Simulation summary

compound & symmetry & case & functional & E_vac − EF [eV] \\
\hline
La3BiS2 & P-3m1 & (11-20) surface, 6.4 Å film & r2SCAN+SOC & 2.81 \\